DFT results

When Co8Ta (space group #139) is calculated with SevenNet-0 (machine-learned potential), the elastic stiffness constant C44 is 99.50 GPa, the Poisson's ratio (Hill) is 0.348, the polycrystalline longitudinal sound velocity is 5.063 km s⁻¹, the transverse elastic wave velocity in the polycrystal is 2.445 km s⁻¹ and the elastic-constant Debye temperature TD is 363.1 K.

We ran MACE-MPA-0 (machine-learned potential) on Al4CoMnNi2 (space group #123) and found that its elastic stiffness constant C44 is 117.3 GPa, its Poisson's ratio (Hill) is 0.272, its polycrystalline longitudinal sound velocity is 6.638 km s⁻¹, its transverse elastic wave velocity in the polycrystal is 3.712 km s⁻¹ and its elastic-constant Debye temperature TD is 536.2 K.

We ran PET-OMAD-S (machine-learned potential) on Ge4HgIr8Li3 (space group #139) and found that its elastic stiffness constant C44 is 72.35 GPa, its Poisson's ratio (Hill) is 0.320, its polycrystalline longitudinal sound velocity is 4.090 km s⁻¹, its transverse elastic wave velocity in the polycrystal is 2.104 km s⁻¹ and its elastic-constant Debye temperature TD is 293.1 K.

We ran SevenNet-l3i5 (machine-learned potential) on MgB2Se4 (space group I4/m) (on the lattice of MgB2S4) and found that its elastic stiffness constant C44 is 43.02 GPa, its Poisson's ratio (Hill) is 0.353, its polycrystalline longitudinal sound velocity is 4.518 km s⁻¹, its transverse elastic wave velocity in the polycrystal is 2.152 km s⁻¹ and its elastic-constant Debye temperature TD is 278.6 K.

When MgZn6S6Se (space group R3m) is calculated with PET-OMat-S+D3(BJ) (machine-learned potential), the elastic stiffness constant C44 is 24.05 GPa, the Poisson's ratio (Hill) is 0.319, the polycrystalline longitudinal sound velocity is 5.236 km s⁻¹, the transverse elastic wave velocity in the polycrystal is 2.700 km s⁻¹ and the elastic-constant Debye temperature TD is 330.0 K.

We ran PET-OMat-S (machine-learned potential) on Ba2GeTe3 (space group P-3m1) (on the lattice of Ba2SnTe3) and found that its elastic stiffness constant C44 is 22.05 GPa, its Poisson's ratio (Hill) is 0.234, its polycrystalline longitudinal sound velocity is 3.072 km s⁻¹, its transverse elastic wave velocity in the polycrystal is 1.811 km s⁻¹ and its elastic-constant Debye temperature TD is 173.7 K.

When Hf3TaMn4 (space group P4/mmm) is calculated with MACE-MPA-0 (machine-learned potential), the elastic stiffness constant C44 is 80.48 GPa, the Poisson's ratio (Hill) is 0.266, the polycrystalline longitudinal sound velocity is 4.704 km s⁻¹, the transverse elastic wave velocity in the polycrystal is 2.655 km s⁻¹ and the elastic-constant Debye temperature TD is 353.2 K.

When AgGaPdPt (space group #99) is calculated with PET-OMAD-S (machine-learned potential), the elastic stiffness constant C44 is 69.10 GPa, the Poisson's ratio (Hill) is 0.347, the polycrystalline longitudinal sound velocity is 4.197 km s⁻¹, the transverse elastic wave velocity in the polycrystal is 2.031 km s⁻¹ and the elastic-constant Debye temperature TD is 275.8 K.

When Ge14PbSi (space group #156) is calculated with PET-OMat-S (machine-learned potential), the elastic stiffness constant C44 is 31.11 GPa, the Poisson's ratio (Hill) is 0.230, the polycrystalline longitudinal sound velocity is 4.345 km s⁻¹, the transverse elastic wave velocity in the polycrystal is 2.574 km s⁻¹ and the elastic-constant Debye temperature TD is 291.2 K.

When PbMnWO6 (space group P312) (on the lattice of BaMnWO6) is calculated with MACE-MPA-0 (machine-learned potential), the elastic stiffness constant C44 is 15.29 GPa, the Poisson's ratio (Hill) is 0.290, the polycrystalline longitudinal sound velocity is 4.032 km s⁻¹, the transverse elastic wave velocity in the polycrystal is 2.193 km s⁻¹ and the elastic-constant Debye temperature TD is 293.2 K.

When Ca3NiO4 (space group #167) is calculated with MACE-MPA-0 (machine-learned potential), the elastic stiffness constant C44 is 56.37 GPa, the Poisson's ratio (Hill) is 0.274, the polycrystalline longitudinal sound velocity is 6.579 km s⁻¹, the transverse elastic wave velocity in the polycrystal is 3.673 km s⁻¹ and the elastic-constant Debye temperature TD is 512.5 K.

We ran MACE-MPA-0 (machine-learned potential) on K2InBiCl6 (space group R3) and found that its elastic stiffness constant C44 is 7.41 GPa, its Poisson's ratio (Hill) is 0.356, its polycrystalline longitudinal sound velocity is 2.816 km s⁻¹, its transverse elastic wave velocity in the polycrystal is 1.332 km s⁻¹ and its elastic-constant Debye temperature TD is 135.0 K.

When AsGa6P2Sb3 (space group #156) is calculated with r²SCAN, the elastic stiffness constant C44 is 32.39 GPa, the Poisson's ratio (Hill) is 0.238, the empirically predicted hardness HV is 6.044 GPa, the polycrystalline longitudinal sound velocity is 4.771 km s⁻¹, the transverse elastic wave velocity in the polycrystal is 2.798 km s⁻¹ and the elastic-constant Debye temperature TD is 316.2 K.

We ran vdW-DF2 on BeHg2Te4Zn (space group #160) and found that its elastic stiffness constant C44 is 11.55 GPa, its Poisson's ratio (Hill) is 0.336, its polycrystalline longitudinal sound velocity is 2.821 km s⁻¹, its transverse elastic wave velocity in the polycrystal is 1.402 km s⁻¹ and its elastic-constant Debye temperature TD is 144.1 K.

We ran LDA on L12 Ir3Sc and found that its elastic stiffness constant C44 is 194.7 GPa, its Poisson's ratio (Hill) is 0.297, its polycrystalline longitudinal sound velocity is 5.137 km s⁻¹, its transverse elastic wave velocity in the polycrystal is 2.760 km s⁻¹ and its elastic-constant Debye temperature TD is 376.3 K.

We ran HSE06 on ILaNiO6 (space group #149) and found that its elastic stiffness constant C44 is 61.25 GPa, its largest single-site spin moment (m_max) is 1.742 μ_B, its Poisson's ratio (Hill) is 0.319, its polycrystalline longitudinal sound velocity is 6.008 km s⁻¹, its transverse elastic wave velocity in the polycrystal is 3.100 km s⁻¹ and its elastic-constant Debye temperature TD is 435.0 K.

We ran r²SCAN on Bi2CF2 (space group P-3m1) (on the lattice of Y2CF2) and found that its elastic stiffness constant C44 is 68.92 GPa, its Poisson's ratio (Hill) is 0.385, its polycrystalline longitudinal sound velocity is 4.801 km s⁻¹, its transverse elastic wave velocity in the polycrystal is 2.073 km s⁻¹ and its elastic-constant Debye temperature TD is 284.7 K.

When BaSrSTe (space group R3m) is calculated with PET-MAD-S 1.6+D3(BJ) (machine-learned potential), the elastic stiffness constant C44 is 33.92 GPa, the Poisson's ratio (Hill) is 0.248, the polycrystalline longitudinal sound velocity is 3.995 km s⁻¹, the transverse elastic wave velocity in the polycrystal is 2.312 km s⁻¹ and the elastic-constant Debye temperature TD is 235.1 K.

When As3In7P4 (space group #160) (R3m-ordered, unlike-pair fraction 29%) is calculated with GFN1-xTB (tight binding), the elastic stiffness constant C44 is 16.33 GPa, the Poisson's ratio (Hill) is 0.356, the empirically predicted hardness HV is 2.940 GPa, the polycrystalline longitudinal sound velocity is 4.155 km s⁻¹, the transverse elastic wave velocity in the polycrystal is 1.967 km s⁻¹ and the elastic-constant Debye temperature TD is 219.2 K.

When Ca3Au2Zn2Sb4 (space group P-3m1) is calculated with PET-MAD-S 1.6 (machine-learned potential), the elastic stiffness constant C44 is 16.20 GPa, the Poisson's ratio (Hill) is 0.304, the polycrystalline longitudinal sound velocity is 3.498 km s⁻¹, the transverse elastic wave velocity in the polycrystal is 1.857 km s⁻¹ and the elastic-constant Debye temperature TD is 208.9 K.

When Pd5Sn2 (space group #123) is calculated with MACE-MPA-0 (machine-learned potential), the elastic stiffness constant C44 is 61.13 GPa, the Poisson's ratio (Hill) is 0.351, the polycrystalline longitudinal sound velocity is 4.165 km s⁻¹, the transverse elastic wave velocity in the polycrystal is 1.996 km s⁻¹ and the elastic-constant Debye temperature TD is 255.5 K.

When AlCd3Ni4 (space group #139) (constrained to the Pd4Cd3Al lattice) is calculated with MACE-MPA-0 (machine-learned potential), the elastic stiffness constant C44 is 33.27 GPa, the Poisson's ratio (Hill) is 0.309, the polycrystalline longitudinal sound velocity is 3.273 km s⁻¹, the transverse elastic wave velocity in the polycrystal is 1.722 km s⁻¹ and the elastic-constant Debye temperature TD is 223.7 K.

When GaHgSbTe (space group #160) is calculated with r²SCAN, the elastic stiffness constant C44 is 20.51 GPa, the Poisson's ratio (Hill) is 0.288, the polycrystalline longitudinal sound velocity is 3.333 km s⁻¹, the transverse elastic wave velocity in the polycrystal is 1.818 km s⁻¹ and the elastic-constant Debye temperature TD is 190.2 K.

We ran HSE06 on Ag2AlTi (space group #225) (constrained to the TiCu2Al lattice) and found that its elastic stiffness constant C44 is 152.2 GPa and its Poisson's ratio (Hill) is 0.396.